Simulation summary

| compound | case | theory | remark | result |
|---|---|---|---|---|
| Cu-site Ni at the symmetric tilt grain boundary with (101) boundary plane and [010] tilt axis in θ-CuAl2 | most stable site, one solute atom per 0.92 nm² | DFT (r2SCAN) | a lower structure of the clean boundary exists | nearest Al neighbor distance of the Ni solute 2.34 Å; nearest Cu neighbor distance of the Ni solute 2.42 Å; atoms-in-molecules (AIM) charge of the Ni solute atom -3.10 e; Voronoi cell volume of the Ni solute 11.6 Å^3 |
| Ni substituting for Ru at the Σ3 (112)[1-10] symmetric tilt grain boundary in RuAl with the CsCl structure | most stable site, one solute atom per 0.87 nm² | DFT (r2SCAN) | the host has moments that may be an artifact | nearest Al neighbor distance of the Ni solute 2.52 Å; nearest Ru neighbor distance of the Ni solute 2.59 Å; atoms-in-molecules (AIM) charge of the Ni solute atom -0.90 e; Voronoi cell volume of the Ni solute 13.3 Å^3 |